Simulation summary

We ran PBE0 on Mg incorporated on the Ga sublattice paired with interstitial Ga (Mg_Ga–Ga_i) in monoclinic Ga2O3 and found that its transition level ε(2+/0) measured from the VBM is 4.55 eV.

We ran DFT (r2SCAN) on a small hole polaron in MgSiAsP [I2_12_12_1, No. 24] (remark: no self-trapped carrier was found) and found that its EST is 0.00 eV.

We ran r²SCAN+rVV10 on TlIn2Sn2Cl7 [C2/m, No. 12] and found that its calculated band gap of the monolayer is 3.03 eV, its calculated minimum direct band gap of the monolayer is 3.06 eV and its calculated monolayer band gap with spin-orbit coupling is 2.80 eV.

We ran DFT (r2SCAN) on the (100) γ-Si3N4 surface [Fd-3m, No. 227] (half a plane of Si termination above Si2N4) and found that its Si surface-atom displacement along the outward normal, referenced to the slab center is 0.15 Å.

We ran DFT (r2SCAN) on the (10-11) surface of NiFe5O8 [R-3m] (ending in Fe over 4 O) and found that its work function φ is 4.67 eV.

We ran r²SCAN+rVV10 on RbDyGe2I8 [P-1, No. 2] and found that its ΔHf is -0.90 eV atom⁻¹.

When the (0001) ZrTe2 surface [P6_3mc, No. 186] (Te termination above Zr) is calculated with r²SCAN+rVV10, the work function φ is 5.05 eV.

We ran r²SCAN with HSE06 band edges on In incorporated on the Hf sublattice (In_Hf) in HfO2 [Pca2_1, No. 29] (remark: further charges may be stable) and found that its photoluminescence linewidth at room temperature for recombination of a conduction-band electron with the defect in charge state 0 is 0.64 eV.

When As incorporated on the Te sublattice (As_Te) in ZrGeTe4 [Cmc2_1, No. 36] (site 4a at 0 0.48 0.47) is calculated with r²SCAN+rVV10 with HSE06 band edges, the transition level ε(0/1-) measured from the VBM is 0.02 eV and the transition level ε(0/1-) measured down from the CBM is 0.72 eV.

We ran DFT (r2SCAN) on a neutral O vacancy (V_O) in CuB2S4O16 [P-1, No. 2] (site 2i at 0.3 0.49 0.79, O-rich) and found that its ΔEf is 2.07 eV.

We ran r²SCAN+rVV10 on Pt2SbTe2 [P6_3/mmc, No. 194] and found that its first-neighbor distance r(Pt–Te) is 2.69 Å and its first-neighbor distance r(Pt–Sb) is 2.76 Å.

We ran r²SCAN+rVV10 on the (100) Sb4(P2Se6)3 surface [P2_1/c, No. 14] (Se (out of 3 Se) termination above Sb, P, Se, 2 Se (out of 3 Se) and Se, from the bulk band edges) and found that its valence band maximum below the vacuum level is 5.60 eV.